With DFT (r2SCAN), we obtain for Ru-for-Al substitution at the CSL interface of NiAl(110) and 3C-SiC(111) (Si-terminated) (substituting for Al 0.6 Å from the interface plane, one solute atom per 1.16 nm², matched at 10:14 surface cells, rotated by 10.9°, SiC strained by 1.4% and -0.6%) (remark: not checked against measurements; an idealized interface, with no sites tried inside the SiC) an E_seg relative to a substitutional site in bulk NiAl (negative if bound) of -0.67 eV. Calculations on W substituting for Ni at the Σ5 (210)[001] symmetric tilt grain boundary in NiAl with the CsCl structure (solute on the Ni site 0.3 Å away from the interface plane, boundary area of 0.73 nm² per solute atom) with DFT (r2SCAN) (remark: not checked against measurements) yield an E_seg relative to a substitutional site in bulk NiAl (negative if bound) of -0.23 eV. Calculations on substitutional Ru on Ni sites at the NiAl(110)/TaN(0001) interface (WC-type TaN, Ta-terminated) (solute occupying the most compressed Ni site, one per 1.51 nm², surface cells matched 13:20, rotated by 16.1°, TaN strained 1.5% and -0.6%) with DFT (r2SCAN) (remark: not checked against measurements; an idealized interface, with no sites tried inside the TaN) yield an E_seg relative to a substitutional site in bulk NiAl (negative if bound) of 0.02 eV. With DFT (PBEsol), we obtain for substitutional Mo (for Al) at the NiAl(110)‖Ta(110) coincidence interface with bcc Ta (areal solute density 1/0.70 nm⁻², commensurate 2:3 surface cells, θ = 0°, ε(Ta) = 0.1%, 0.1%) (remark: not checked against measurements; an idealized interface, with no sites tried inside the Ta) an E_seg,min (from a substitutional site in bulk NiAl, negative if bound) of -0.70 eV.